ωB97M-V//r2SCAN+rVV10 predicts that the reaction Sr* + 2 F* + 2 HI(g) → Sr vacancy + SrI2(g) + 2 HF(g) at a top Sr atom (originally bonded to 7 F) on SrF2(111) slab (cell area 1.29 nm²) (remark: r2SCAN+rVV10 missed its lab check on which materials etch) has an energy change of the overall reaction per etched atom of 5.99 eV.

PBEsol at r2SCAN's lattice predicts that Si on Al's site next to interstitial O in α-Al2O3 (R-3c) (charge -1, C1 symmetry, local vibrational mode: the 2nd highest of 2, mostly of atoms other than the defect's Si and O) (remark: its lab check passed, but had no case like this) has an ω_harm (80-site cell, 1 k-point) of 943 cm⁻¹.

DFT (PBEsol) predicts that Co diffusion along the Σ13 (510)[001] symmetric tilt grain boundary in fcc Cu (remark: the same calculation in r2SCAN missed its lab check) has a ΔE_seg (reference: most stable solute site in bulk Cu, negative = segregation favored) of 0.21 eV.

HSE06 hybrid DFT predicts that a pair made of S replacing O and an O vacancy in monoclinic hafnium dioxide (P21/c, monoclinic) (charge +1, spin 1/2, on the O site with 3 Hf at a mean 2.08 Å and the O site with 3 Hf at a mean 2.08 Å, about C1 symmetry, nucleus: Hf with 7 O at 2.04 to 2.24 Å, 3.89 Å from the atom with the most spin) (remark: hardly checked against measurements for such a metal; the orbital term is left out, and may be large; the isotropic part lacks core polarization) has an A_iso(¹⁷⁷Hf) of 13.2 MHz and a ¹⁷⁷Hf dipolar HFC A_dip (A∥ = A_iso + 2A_dip) of -0.34 MHz.

transition-state theory on RPBE//r2SCAN+rVV10 gives the etch step (*N)TiF3 + HCl(g) → *NH + TiClF3(g) (HCl breaking the last Ti-N back bond; once the site has reacted with 2 HF; Ti in place of the reacting Si atom; the site also has a dative bond to *NH; the site also has a dative bond to *NH2) on β-Si3N4(0001) surface with 6.0 NH2 groups and 6.0 NH groups per nm² (in-plane cell area of 1.50 nm²) (remark: r2SCAN+rVV10 missed its lab check on barriers; a higher saddle may lie on the way; a lower path may exist; a proton is already shared or passed in the adsorbed state; the reference surface relaxed to a lower form) a decadic logarithm of the barrier-crossing rate constant in s⁻¹ from the adsorbed state at 25 °C of -48.5, a decadic logarithm of the barrier-crossing rate constant in s⁻¹ from the adsorbed state at 250 °C of -21.9 and a decadic logarithm of the barrier-crossing rate constant in s⁻¹ from the adsorbed state at 600 °C of -7.7.

rev-vdW-DF2//r2SCAN+rVV10 gives the ligand transfer F* + SiCl(CH3)3 → Cl* + SiF(CH3)3, which hands Cl to a top Zn atom (originally bonded to 5 F) on ZnF2(110) slab (cell area 1.65 nm²) (remark: r2SCAN+rVV10 missed its lab check on barriers; a more strongly bound state lies off this path) an overall barrier height with desorption, max(E_j − E_i) for state j after state i of 0.86 eV.

optB88-vdW//rev-vdW-DF2 predicts that HCOOH adsorbed on Rh(111) precovered with 1.9 (EtCp) per nm² (1.57 nm² cell) (remark: the same calculation in rev-vdW-DF2 missed its lab check on clean surfaces; an adsorbed state may be short-lived; the clean surface's cell may differ in width) has a weakening of adsorption relative to the clean surface (positive if weaker) of 0.06 eV.

r2SCAN ΔSCF predicts that an O atom (of a hydroxyl; neighbours In at 2.20 Å (which has 6 O), In at 2.20 Å (7 O), In at 2.48 Å (6 O); H at 0.989 Å; 0.99 Å from the defect) at interstitial H (charge +1; as a hydroxyl; nearest metals In at 2.5 Å, In at 2.6 Å, Ga at 2.6 Å, In at 3.0 Å and In at 3.3 Å) in amorphous In-Ga-O with In:Ga = 2:1 (remark: a learned potential made the glass; without the cell's charged background, about 0.2 eV higher per unit of positive charge) has an O 1s core-level shift (CLS) from the mean O binding energy in the pristine film of 1.31 eV.

harmonic transition-state theory on r2SCAN+rVV10//rev-vdW-DF2 gives the reaction CH3OH* → CH3O* + H* on Mo(321) precovered with 3.0 (CH3)3CN per nm² (1.67 nm² cell) (remark: the same calculation in rev-vdW-DF2 missed its lab check on clean surfaces' barriers; the layer has a lower arrangement that the search missed; the search may have missed a lower arrangement of the layer; any barrier to entering the layer is left out) a log10(reaction probability per collision from the gas) at 300 °C, site blocking by the layer ignored of 0.0.

HSE06 ΔSCF on r2SCAN geometries gives a Zn atom (neighbours O at 1.92, 2.12 and 2.13 Å; H at 1.72 Å; nearest metal Zn at 2.97 Å; 1.72 Å from the defect) at an O vacancy with one H 4.3 Å away (charge -1; as H on metal; the missing O was bonded to 2 In and 2 Zn; the metals nearest to the vacant site are In at 1.7 Å, Zn at 1.9 Å, Zn at 2.0 Å, Zn at 2.6 Å and Zn at 3.3 Å) in amorphous In-Ga-Zn oxide (In:Ga:Zn = 1:1:2) (remark: not checked against measurements; a learned potential made the glass; it may ionize in a larger cell; metals trap two of the electrons, and in HSE06 such forms are almost never as stable as charge +1; includes a lasting rearrangement of the glass; without the cell's charged background, about 0.2 eV higher per unit of positive charge) a Zn 2p core-level shift (CLS) from the mean Zn binding energy in the pristine film of -0.16 eV.

r2SCAN meta-GGA predicts that wurtzite AlN with Ca on 6.25% of the cation sites and compensating vacancies on 2.08% of the N sites (stress-free, one quasi-random Al45Ca3N47 cell, lowest unconstrained path found for polarization reversal in 48 formula units) (remark: not checked against measurements) has a polarization reversal barrier of 71.7 meV per formula unit.

r2SCAN meta-GGA gives an O atom (bonded to 2 Ga and 1 Zn at 1.84 to 2.10 Å) (the lower in coupling of 2 such) in amorphous Ga-Zn-O with Ga:Zn = 2:1 (quenched sample no. 6, free of defects) (remark: such values missed their lab check; a learned potential made the glass) a ¹⁷O quadrupolar coupling constant C_Q of 4.02 MHz and an asymmetry parameter of the nuclear quadrupole interaction of 0.58.

r2SCAN+rVV10 gives the reaction Si-N + HBr → Si-Br + H-N of one molecule with one Si-N bond in a-SiOCN containing 11 at.% H (Si40O40N18C10H14 cell) (at one 1.75 Å bond picked for a low transition state and for a low product, with the attacked Si bonded to 2 O and 2 N, and the leaving N to 3 Si at angles of 125° and 126° to the bond, with the molecule beside it, before it reacts) (remark: the glass is a bond-switching model) a r(Si_attacked–N_leaving) of 1.75 Å, a r(Si_attacked–Br_molecule) of 5.96 Å, a distance d(Br–H) between the molecule's Br and the H being transferred of 1.53 Å and a r(leaving N···transferred H) of 6.45 Å.

HSE06 hybrid DFT predicts that a pair made of Al on a lattice site and the Cr interstitial in diamond cubic silicon (most stable geometry for each charge state) has a lowest principal elastic dipole moment at charge 0 (positive sign: defect expands the lattice) of 7.2 eV, a median of the three elastic dipole tensor eigenvalues for the defect with charge 0 (positive when the crystal tends to expand) of 7.2 eV and a largest principal value of the elastic dipole tensor in charge state 0 (positive for lattice expansion) of 9.0 eV.

RPBE//rev-vdW-DF2 gives the reaction cyclo[C(CC)CCCHCH]* → CHCHC(CC)CC* on Al/Ru-terminated RuAl(110) (remark: not checked against measurements) an energy of reaction with all species adsorbed separately of 0.79 eV.

r2SCAN with a full core hole gives an O atom (neighbours Ga at 1.88 Å (which has 5 O), Ga at 1.89 Å (4 O), Zn at 1.95 Å (5 O), Zn at 2.47 Å (5 O)) in amorphous Ga-Zn-O with Ga:Zn = 1:1 (pristine structure from quench run 7, 1 eV line broadening, absolute energy scale set by the measured peak of ZnO) (remark: not checked against measurements; a learned potential made the glass) an absolute height of the 1st of 3 peaks in the oxygen K-edge absorption spectrum of 1.09 Mb, a X-ray absorption cross-section σ at the 2nd of 3 O K-edge peaks of 0.63 Mb and an O K-edge XANES peak cross-section (peak 3 of 3) of 0.85 Mb.

r2SCAN+rVV10//rev-vdW-DF2 predicts that CH3C-covered Ir(100) (A = 1.19 nm²) has an E_f per adsorbate at 10.1 nm⁻² (average, referenced to CH4(g) and H2(g)) of 1.35 eV.

r2SCAN meta-GGA gives a Zn atom (bonded to 4 O; 3.58 Å from the defect) at an O vacancy (charge +2; the missing O was bonded to 1 Ga and 3 Zn; nearest metals Zn at 2.3 Å, Zn at 2.8 Å, Zn at 3.3 Å, Zn at 3.3 Å and Zn at 3.6 Å) in amorphous Ga-Zn-O with Ga:Zn = 1:2 (remark: not checked against measurements; a learned potential made the glass; includes a lasting rearrangement of the glass; without the cell's charged background, about 0.2 eV higher per unit of positive charge; with the core hole its sign may differ) an initial-state Zn 1s core-level shift (CLS) from the mean Zn binding energy in the defect-free film of -0.03 eV and an initial-state zinc 1s core-electron binding energy minus that of the same atom without the defect of 0.32 eV.

PBEsol on HSE06 geometries predicts that a pair made of Se replacing As and a Ga vacancy in ZB gallium(III) arsenide (charge -1, spin 1/2, about Cs symmetry, nucleus: As with 4 Ga at 2.45 to 2.47 Å, 4.15 Å from the atom with the most spin, mean of 2 alike) (remark: probably depends on the cell's size) has an atomic spin population (Voronoi partitioning) of 0.025 electrons.

RPBE//r2SCAN+rVV10 gives the reaction O(surface) + Br2(g) → 2 Br(surface) + 1/2 O2(g) on tetragonal SrTiO3(001) (TiO2 termination), clean at the outset, after O→Br exchange of 5.0 O per nm² with 2 Br per O removed (cell area 1.21 nm²) (remark: not checked against measurements; a rebuilt layer, which a real surface needn't reach) a mean differential reaction energy over the range from zero to this coverage of 0.57 eV.

rev-vdW-DF2 predicts that an ordered monolayer of the sulfonic acid C8H18O3S (R-SO3H → RSO3* + H*, R = octyl, H* on a surface anion) on bare hexagonal La2O3(0001) (remark: this kind of calculation missed its lab check; at one density or more, includes a rearrangement of the surface) has a coverage Γ of lowest E per molecule (tested at 2.99, 3.74 and 4.99) of 3.74 molecules/nm².

rev-vdW-DF2//r2SCAN+rVV10 gives the reaction CuCl(PMe3)2* + H* (on O) → Cu vacancy holding 1 H + CuCl(PMe3)2(g) at a top Cu atom (originally bonded to 1 O) on bare Cu2O(111) (1.24 nm² cell) (remark: not checked against measurements; a state may be metastable; its electronic state is in doubt) a ΔE_des of the etch product of 2.71 eV.

DFT (PBEsol) predicts that the band of the Si-O stretch of OH bonded to Si (the lower in wavenumber of 2 such; one mode per cell) at the reacting site before the step O-SiHCl2* + H2O → O-SiHCl(OH)* + HCl (earlier: SiHCl3 binds at O-H and loses Cl as HCl) on amorphous SiO2 with 4.1 OH/nm² (simulation cell of 1.5 nm²) (remark: not checked against measurements; one small patch, and a learned potential made the glass) has an infrared intensity per cell for polarization perpendicular to the surface of 15 km/mol.

LC-ωPBE-D3(BJ)/SMD//B3LYP-D4 gives the aqueous cleavage of the Ge-Si bond of GeH2(SiH3)-SiH3 (a cluster model of SiGe) by HF (2 further explicit waters, etchant at 1 mol/L, direct path with no adduct) (remark: this method missed its lab check; the change with temperature is unreliable; ωB97M-V's barriers for Ge and SiGe are far above those from measured etch rates) a lg(k/s⁻¹) per bond from Eyring theory at 80 °C and c(etchant) = 1 mol/L of -17.9.

r2SCAN meta-GGA predicts that the 18 Ga atoms in amorphous In-Ga-O with In:Ga = 3:1 (quenched sample no. 5, free of defects) (remark: such values missed their lab check; a learned potential made the glass) has an average magnitude of the ⁷¹Ga quadrupole coupling constant C_Q over all Ga atoms of 14.5 MHz, a mean absolute ⁷¹Ga C_Q of the 9 GaO4 sites of 16.5 MHz and a mean absolute ⁷¹Ga C_Q of the 7 GaO5 sites of 12.7 MHz.

ωB97X-D3(BJ) gives the gas-phase protolysis Co(EtCp)2 + HI → Co(EtCp)I + EtCpH (EtCpH: 1-ethylcyclopentadiene) a R_Co–C (reacting bond in reactant 1) of 2.08 Å, a Co–C Mayer bond order in the first reactant (reacting bond) of 2.16, a Hirshfeld charge of Co in the first reactant of 0.11 e, a length of the hydrogen–iodine bond that reacts in the second reactant of 1.61 Å and a Mayer bond order (MBO) of the reactive H–I bond in the second reactant of 0.99.

r2SCAN+rVV10 predicts that Pr-substituted Pbca ZrO2 (antipolar orthorhombic), Pr/(all cations) = 12.5%, compensating O vacancy site fraction = 3.12% (fully relaxed, single Zr28Pr4O62 SQS) (remark: not checked against measurements) has a smallest of the three pseudocubic lattice parameters of 5.125 Å, a pseudocubic lattice parameter b_pc, with a_pc ≤ b_pc ≤ c_pc of 5.177 Å and a longest pseudocubic lattice constant of 5.258 Å.

r2SCAN meta-GGA gives Y on Hf's site in a stack of monoclinic HfO2(010) between Mo(110) electrodes with 5.6 more O per nm² (10.5 Å from the electrode's outer plane at interface 2, in the monoclinic HfO2, at a site bonded to 7 O, 9.4×10¹³ per cm²) (remark: one site in one model) a defect charge q for the Fermi level at that of the electrode of -1 e, a number of electrons transferred from the defect to the electrode (Bader) of -0.38, a Q_Bader(Y) of 2.24 e and a nearest-neighbor distance of the Y atom, to O of 2.160 Å.

r2SCAN+rVV10 predicts that a short-circuited Ti(0001)/wurtzite Al0.86Sc0.14N(0001)/Ti(0001) capacitor (8 cation planes thick, ordered alloy with zigzag chains of the rarer cation, hcp Ti strained to fit the film, single domain, at the interface that the polarization points away from) (remark: not checked against measurements; an interface reacted) has a height of the first electrode layer above the film's outermost cations of 2.30 Å, a buckling of the first electrode layer of 0.44 Å, a net Bader charge on the half of the electrode adjacent to the interface of 12.33 e/nm², a mean QTAIM charge of the outermost N atoms in the film of -2.16 e and a maximum N–cation rumpling at the film's termination (positive for N outward) of 3.59 Å.

binary-encounter-Bethe (BEB) theory on G0W0 levels//ωB97X-D3(BJ) gives gaseous SH (name: sulfanyl radical) (remark: not checked against measurements) an electron ionization (EI) cross-section peak energy of 61 eV.

RPBE on rescaled PBEsol geometries gives a freestanding [100]-oriented nanowire, 0.73 nm in diameter, of nickel (Ni) (Fm-3m, cubic) (14 atoms/cell) (remark: a lower magnetic state may have been missed) a DOS at E_F of 1.83 states/(eV atom).

r2SCAN meta-GGA gives an O atom (bonded to 3 In; 3.45 Å from the defect) at interstitial H (charge -1; as a hydroxyl; nearest metals In at 2.6 Å, In at 2.7 Å, In at 2.8 Å, Zn at 3.2 Å and In at 3.2 Å) in amorphous 4:1:1 indium-gallium-zinc oxide (remark: not checked against measurements; a learned potential made the glass; it may ionize in a larger cell; metals trap two of the electrons, and in HSE06 such forms are almost never as stable as charge +1; without the cell's charged background, about 0.2 eV higher per unit of positive charge; with the core hole its sign may differ) an initial-state O 1s core-level shift (CLS) from the mean O binding energy in the defect-free film of -0.14 eV and an initial-state oxygen 1s core-electron binding energy minus that of the same atom without the defect of -0.01 eV.